Calculated properties

When a C_Si center in ordered PdSi0.5Ge0.5 in Pmc2_1 (site fraction 1/8) is calculated with GGA-PBE (remark: doubtful: it includes the strain energy of another functional's geometry), the substitution energy is 4.17 eV.